Random vacancies on the Si sublattice of cubic trivanadium silicide in Pm-3n, No. 223 (defect site fraction 6.2/100 overall, 25% on Si sites, spin-polarized with FM initial guess) was studied in GGA-PBEsol (remark: many defects may have changed form on relaxing), where its minimum interatomic distance r_min for Si-Si pairs equals 3.79 Å, its minimum interatomic distance r_min for Si-V pairs equals 2.39 Å and its minimum interatomic distance r_min for V-V pairs equals 2.05 Å.